Calculated properties

Crystal  Symmetry  Case  Method  Near-Fermi-level density of states (DOS, window half-width ≈ 0.2 eV) [states/eV per atom]
RhPd5(101) surface  P4/mmm  8.0 Å slab  MS-B86bl  2.047
Ca2Mg4Zn(0001) surface  R-3m  14.8 Å slab  HSE06  0.574